Compound; Space group; System; Theory; Remark; Result
near-interface H interstitial in HfO₂/Si(001); -; 0.5 Å into the Si from interface 2, the lower (001) face of Si against HfO2, bonded to 1 O at charge +1, bonded to 2 Hf at charge -1; HSE06; "one site in one model; its depth differs with its charge"; "total spin magnetization in charge state +1 0.00 μB; length of the shortest bond formed by the H atom, with O, charge state +1 0.961 Å; intrinsic atomic orbital charge, H atom, q = +1 0.40 e"
fluorine incorporated in place of oxygen in an amorphous In-Zn-O network (In-to-Zn ratio of 1 to 3); -; on a fourfold-coordinated O site with Zn (1.97, 1.99, 2.06 Å) and In (2.22 Å) neighbors in the pristine host; r2SCAN; "a learned potential made the glass; not checked against measurements; one site in one model"; Fermi level, counted upwards from the conduction band minimum, at which the ion takes two electrons and parts into a neutral O vacancy and a distant ion (charge +1) 1.16 eV
theta-aluminum oxide; -; defect pair of a Hf substitutional on Al and an interstitial H atom, charge 0, Cs symmetry, local vibrational mode: the highest of 3; PBEsol at r2SCAN's lattice; -; harmonic frequency calculated in the 100-atom host supercell with one k-point 1659 cm-1
COH* → CO* + H* on Si/Ti-terminated Ti₅Si₃(0001); -; -; optB88-vdW//rev-vdW-DF2; "the same calculation in rev-vdW-DF2 missed its lab check; the program warned about an electronic state"; forward activation barrier from the adsorbed reactant 0.33 eV
non-crystalline SrTiO₃; -; reaction Ti-O + HCl → Ti-Cl + H-O of one molecule with one Ti-O bond, for one 1.8 Å Ti–O bond chosen for a low-energy transition state, attacked Ti bonded to 5 O, leaving O bonded to 2 Ti and 1 Sr at 95° and 143° to that bond; PBE0-D3(BJ) on r2SCAN+rVV10 geometries; "the same calculation in r2SCAN+rVV10 missed its lab check on reaction energies; a learned potential made the glass; other bonds change too; the search is unsure in glasses with a metal; the molecule falls apart with no barrier; the attacked bond doesn't fully break"; net reaction energy E_rxn (reference: molecule in vacuum and empty glass matrix, negative values favorable) -1.48 eV
zinc-blende ZnS(110) with 1 H₂S per top Zn (⅓ dissociated into SH and H); -; "N atom (in C5H16NSi, which has no bond to the surface; bonded to H, 2 C and Si; donating an H bond to S) of reacted SiMe3(NMe2) (turned into C5H16NSi (with H from the slab, with no bond to the surface)), θ = 0.82 nm⁻²"; r2SCAN ΔSCF on r2SCAN+rVV10 geometries; "its lab check passed, but had no case like this; the surface is metastable, as it has a lower form; other products may be lower"; BE(N 1s) relative to E_vac of the surface prior to adsorption (single-line experimental calibration) 406.32 eV
AlN(101̄0) + 6.5 F/nm² (adsorbed on the bare surface); -; removal of one surface atom as AlF3(g), 0.93 nm^2 surface supercell; r2SCAN+rVV10; "not checked against measurements; a rebuilt layer, which a real surface needn't reach; an upper bound"; minimum removal energy over the sites sampled, any ligands coming from the surface 8.37 eV
hydroxylated wurtzite ZnO(101̄0) with 3.0 on-top OH, 3.0 μ-OH and 3.0 H₂O per square nanometre; -; "C atom (in C4H13N2Si; bonded to 3 H and N; one of 4 alike) of the adsorbed product of the step O-H* + SiH(NMe2)3 → O-SiH(NMe2)2* + HNMe2, θ = 0.75 nm⁻²"; r2SCAN+rVV10; the product may have lower forms; "distance from C to its nearest bonded H neighbour 1.09 Å; d_max(C–H) 1.10 Å; length of the C–N bond 1.45 Å; Δz above the uppermost heavy atom of the adsorbate-free surface 1.8 Å"
wurtzite GaN; P63mc; Al on Ga's site next to Zn on Ga's site, charge 0, spin 1/2, about C1 symmetry, nucleus: Ga with 4 N at 1.93 to 1.96 Å, 1.95 Å from the atom with the most spin, the 2nd highest in isotropic coupling's size of 3 such; r2SCAN on HSE06 geometries; -; "nuclear quadrupole coupling constant (NQCC) of gallium-69 10.9 MHz; site spin magnetisation (Voronoi-cell integration) -0.005 electrons"
amorphous In-Ga-Zn-O (In:Ga:Zn = 4:1:1); -; "Ga atom (neighbours O at 1.91, 1.94, 2.01 and 2.08 Å; H at 1.55 Å; nearest metal In at 3.04 Å; 1.55 Å from the defect) at interstitial H (charge -1; as H on metal; nearest metals Ga at 1.6 Å, In at 2.8 Å, In at 3.1 Å, In at 3.3 Å and Ga at 3.3 Å)"; LAK ΔSCF on r2SCAN geometries; "not checked against measurements; a learned potential made the glass; usually not the lowest form at this charge; without the cell's charged background, about 0.2 eV higher per unit of positive charge"; Ga 2p core-level binding energy shift relative to the Ga average in the defect-free film -0.68 eV
amorphous In-Ga-Zn-O (In:Ga:Zn = 1:4:1); -; "Ga atom (bonded to 4 O; 3.57 Å from the defect) at an O vacancy (charge +2; the missing O was bonded to 1 In, 2 Ga and 1 Zn; nearest metals Ga at 1.9 Å, Zn at 2.2 Å, In at 2.3 Å, Ga at 2.4 Å and Ga at 3.5 Å)"; LAK on r2SCAN geometries; "such values missed their lab check; a learned potential made the glass; includes a lasting rearrangement of the glass"; ⁷¹Ga quadrupolar coupling constant C_Q 14.3 MHz
amorphous In-Ga-Zn-O (In:Ga:Zn = 2:1:1); -; O atom (of those within 4 Å) whose 1s level changes most at an O vacancy (charge 0); r2SCAN with a full core hole; "such values missed their lab check; a learned potential made the glass; some sites may ionize in a larger cell; some sites include a lasting rearrangement of the glass"; "center of gravity of the O K-edge absorption spectrum between 528 and 548 eV (broadened by 1 eV, calibrated against the measured peak of ZnO, lowest of 33 sites) 537.87 eV; highest O K-edge XAS centroid among 33 sites (528–548 eV window, 1 eV broadening, aligned to the experimental peak of ZnO) 539.02 eV; 1σ of the O K-edge XANES centroid (N = 33 sites) 0.28 eV; O K-edge XAS centroid (528–548 eV, 1 eV broadening, calibrated to the measured ZnO peak), averaged over the 4 sites bonded to 2 In and 1 Ga 538.63 eV; O K-edge XAS centroid (528–548 eV, 1 eV broadening, calibrated to the measured ZnO peak, averaged over the 6 O sites bonded to 2 In, 1 Ga and 1 Zn) 538.39 eV"
α-cristobalite SiO2(101) with 4.9 single silanols per nm²; -; band of the antisymmetric N-C stretch of CH3 bonded to N (2 modes per cell) at the reacting site after the step Hf-O-H* + Hf(NMe2)4 → Hf-O-Hf(NMe2)3* + HNMe2 (earlier: HfCl4 binds at O-H and loses Cl as HCl, then H2O replaces the grafted group's Cl with OH, releasing HCl (three times)), 1.6 nm² cell; rev-vdW-DF2; "not checked against measurements; the product may have lower forms"; out-of-plane IR intensity per cell 11 km/mol
rock-salt magnesia; -; Sc substitutional on Mg, charge 0, spin 1/2, about D4h symmetry, nucleus: Mg with 6 O at 2.10 to 2.11 Å, 2.98 Å from the atom with the most spin, mean of 4 alike; r2SCAN on HSE06 geometries; "a mean over unlike nuclei or directions; another electronic state than HSE06's; not a gapped ground state in this method"; "magnesium-25 quadrupole coupling constant eQV_zz/h 1.41 MHz; site spin magnetisation (Voronoi-cell integration) 0.004 electrons"
transfer of one hydrogen atom from H₂O* to the surface, leaving OH*, on RhAl(110) (Al/Rh-terminated, 3.0 preadsorbed AlCl/nm²); -; cell cross-section 1.01 nm^2; optB88-vdW//rev-vdW-DF2; "the same calculation in rev-vdW-DF2 missed its lab check on clean surfaces' barriers; the search may have missed a lower arrangement of the layer; any barrier to entering the layer is left out"; apparent activation barrier, referenced to the gas-phase reactant -0.05 eV
β-Si₃N₄(0001) surface with 6.0 NH₂ and 6.0 NH groups per nm²; -; etch step (*N)2(*NH)SiF + HF(g) + HF(g) → (*N)(*NH)SiF2 + *NH + HF(g) (HF breaking the Si-N back bond (to *N), with a second HF as the proton's relay), 1.50 nm^2 surface supercell; rev-vdW-DF2//r2SCAN+rVV10; "r2SCAN+rVV10 missed its lab check on barriers; a barrierless path may exist; a better way to the gas may need less; a higher saddle may lie on the way; the saddle covers only part of the step"; overall barrier including desorption (largest rise from any state to a later one) 1.86 eV